Computed values

DD-PBE0 on HSE06 geometries predicts that the Ir_Si defect in 4H-CSi (4H polytype, charge -2, spin 3/2, on the hexagonal site of Si, about C3v symmetry, nucleus: C with 3 Si at 1.82 to 1.83 Å and 1 Ir at 2.06 Å, 2.06 Å from the atom with the most spin, mean of 3 alike) has an isotropic ¹³C hyperfine coupling constant of -0.79 MHz, a ¹³C anisotropic hyperfine parameter b (A∥ = a + 2b) of 3.12 MHz and a spin density integrated over the atom's Voronoi cell of 0.178 electrons.

r²SCAN on HSE06 geometries gives the B_C-B_C complex in C (space group Fd-3m, no. 227) (charge -1, spin 1/2, about D3d symmetry, nucleus: C with 4 C at 1.53 to 1.54 Å, 3.81 Å from the atom with the most spin, mean of 6 alike) (remark: in a test radical the isotropic part was over 25% off the all-electron value) an isotropic ¹³C hyperfine coupling constant of 4.55 MHz and a ¹³C anisotropic hyperfine parameter b (A∥ = a + 2b) of 1.05 MHz.